At the DFT-LDA level, SSeSi<sub>2</sub>Zr<sub>2</sub> (space group P4mm) shows an atomic volume of 17.0 Å3/atom.